We ran HSE06-D3(BJ)//r2SCAN+rVV10 on the etch step (*O)Si(OH)3 + H2O(g) → *OH + Si(OH)4(g) (H2O breaking the last Si-O back bond; once the site has reacted with 1 H2O) on α-quartz SiO2(0001) with a geminal silanol density of 9.7 nm⁻² (1.44 nm² cell) (remark: r2SCAN+rVV10 missed its lab check on barriers; a higher saddle may lie on the way) and found that its E_act (adsorbed reactants → TS) is 1.52 eV, its ΔE_TS vs. isolated reactants is 0.87 eV and its reverse activation energy relative to the adsorbed products is 1.17 eV.